Simulation summary

compound & symmetry & case & functional & remark & result \\
\hline
EI fragmentation Mo(C₂H₄)(CO)₃ + e⁻ → [CO]⁺ + Mo(C₂H₄)(CO)₂ + 2e⁻ (gas phase) & - & - & r2SCAN-D4//ωB97X-D3(BJ) & not checked against measurements & thermochemical threshold energy at 0 K 15.99 eV \\
gas-phase dissociative electron attachment e⁻ + InCpCl2 → InCl2⁻ + Cp & - & - & PBE0-D3(BJ)//ωB97X-D3(BJ) & not checked against measurements & thermochemical threshold energy at 0 K -1.08 eV \\
transition state for inward diffusion of N at NiSi(111) with mixed Ni/Si termination & - & axes b < a < c, 1.3 N atoms/nm², between its most stable site up to 2.15 Å deep and that 2.15 to 4.3 Å deep & rev-vdW-DF2 & a whole plane shifted sideways, so it may depend on the slab's size & vibrational frequency of N in the fixed host (lower of two modes across the path) 520 cm⁻¹; vibrational frequency of N in the fixed host (higher of two modes across the path) 659 cm⁻¹ \\
adsorbate-free Ru (0001) facet & - & Sn atom (bonded to 4 N, and to 2 Ru of the surface) of intact adsorbed Sn(NMe2)4, surface coverage 0.99 nm⁻² & r2SCAN ΔSCF on r2SCAN+rVV10 geometries & not checked against measurements; partly dissociated, with a bond stretched by over 18%; at best metastable, as a reacted form is lower & core-level Sn 3d5/2 binding-energy shift (relative to Sn bonded to 4 N in gaseous Sn(NMe2)4, after adding the adsorbate-free surface's work function) -1.26 eV; initial-state part of the Sn 3d5/2 shift (relative to Sn bonded to 4 N in gaseous Sn(NMe2)4, after adding the adsorbate-free surface's work function) 1.12 eV; final-state (screening) part of the Sn 3d5/2 shift (relative to Sn bonded to 4 N in gaseous Sn(NMe2)4, after adding the adsorbate-free surface's work function) -2.38 eV \\
HCN adsorbed on the Al-terminated θ-CuAl₂(001) surface & - & - & r2SCAN+rVV10//rev-vdW-DF2 & the same calculation in rev-vdW-DF2 missed its lab check on binding energies; the surface itself rearranges & harmonic free energy of adsorption at 10 Pa (200 °C) -0.46 eV; harmonic free energy of adsorption at 10 Pa (300 °C) -0.20 eV; harmonic free energy of adsorption at 10 Pa (400 °C) 0.06 eV \\
incorporated water (one molecule, as H2O or two hydroxyls) in low-density InGaZnO₄ glass (ρ = 4.75 g·cm⁻³) & - & charge 0, as two hydroxyls, with O bonded to Zn at 2.01 Å, In at 2.29 Å, In at 2.30 Å, and O bonded to Ga at 1.91 Å, In at 2.35 Å & r²SCAN & a learned potential made the glass & highest harmonic wavenumber of the defect's atoms, with the host held 3810 cm-1; mean Bader charge of that O -1.25 e \\
Mg–Zr pair (neutral atoms, isolated) & - & vs. Ecm, classical scattering on the repulsive part of V(r), lowest state found & scalar-relativistic ωB97M-V & not checked against measurements & momentum-transfer cross section (at 100 eV) 3.73 Å²; momentum-transfer cross section (at 300 eV) 2.04 Å²; momentum-transfer cross section (at 1000 eV) 0.992 Å²; momentum-transfer cross section (at 3000 eV) 0.462 Å² \\
gas-phase dissociative electron attachment e⁻ + CHCl=CHCl → CHCl⁻ + CHCl & - & parent molecule: (Z)-1,2-dichloroethylene & ωB97M-V//ωB97X-D3(BJ) & not checked against measurements; a ground state's spin is unsure & thermochemical threshold energy at 0 K 5.32 eV \\
wurtzite GaN & P63mc & interstitial Ti, net spin 0 μB at charge +4 and 1 μB at charge +3 & HSE & an unsure charge correction & mass-weighted displacement ΔQ between the charge states (+4/+3) 1.88 amu^½ Å; largest displacement of an atom between the charge states (+4/+3) 0.16 Å \\
low-quartz SiO₂ (0001) surface capped with F at 9.7 atoms per nm² & - & etch step (*O)SiF3 + HF(g) → *OH + SiF4(g) (HF breaking the last Si-O back bond; once the site has reacted with 1 HF), computational cell spanning 1.44 nm² in the surface plane & r2SCAN+rVV10 & - & length of the new O-H bond in the product 0.97 Å \\
one Pd atom on free-standing monolayer 1T-HfS2 with two S vacancies, one in each face and as close as they can be & - & where it lands & r2SCAN+rVV10 & this method missed its lab check & distance from the sheet's mid-plane 1.55 Å \\
oxidative reaction of H₂O₂ with the Si–H bond of Si(SiH₃)(SnH₃)(OH)–H (a molecular model of SiGeSn) in aqueous medium & - & extra explicit H2O: 3, etchant: 1 mol/L, mechanism: one-step oxidation & ωB97M-V/C-PCM//B3LYP-D4 & this method missed its lab check; probably too high, as this functional overestimates saddles with a long O-O bond & Gibbs energy of the transition state relative to the separated reactants (Si-O forms, H-O forms, Si-H breaks, O-O breaks and 3 H transfers, 25 °C) 165.0 kJ/mol \\
a free-standing (100) film of 6 cation layers cut from monoclinic (P21/c) ZrO2 & - & with 2 HF taken up on each face per 28 Å² cell & HSE06 on r2SCAN+rVV10 geometries & this method missed its lab check; sensitive to the arrangement of H; the k-mesh can miss a band edge & ionisation energy (from the bulk band edge, mean of both faces) 8.75 eV \\
decomposition of surface-bound BH₂Br to surface-bound BHBr and hydrogen adatom on W(110) & - & - & rev-vdW-DF2 & - & B-H distance in the transition state (breaking bond) 2.11 Å; magnitude of the transition state's imaginary frequency (rigid slab) 574 cm-1; net Bader charge on the adsorbate in the transition state -0.94 e; zero-point correction to the forward barrier -0.12 eV \\
zinc-blende SiGe & F-43m & Ta on Si's site, an ordered alloy, net spin 0 μB at charge +1 and 1 μB at charge 0, in a metastable form at charge +1 & r2SCAN + one-dimensional multiphonon theory with HSE06 coupling & one charge would lose its carrier to a band; other routes probably dominate; such values missed their lab check badly, and real capture can be far faster & direct multiphonon capture cross-section at 300 K (hole capture at charge 0) 2.4e-21 cm² \\
amorphous mixed oxide of indium, gallium and zinc in the atomic proportions 1:1:4 & - & Zn atom (bonded to 4 O; 3.89 Å from the defect) at an O vacancy holding one H (charge +1; as H on metal; the missing O was bonded to 1 In and 2 Zn; nearest metals Zn at 1.8 Å, In at 2.0 Å, Zn at 3.0 Å, Zn at 3.1 Å and Ga at 3.1 Å) & r²SCAN & not checked against measurements; a learned potential made the glass; without the cell's charged background, about 0.2 eV higher per unit of positive charge; with the core hole its sign may differ & initial-state Zn 1s binding-energy shift (relative to its element's mean in the defect-free film) 0.39 eV; initial-state Zn 1s binding-energy shift (relative to the same atom without the defect) 0.09 eV \\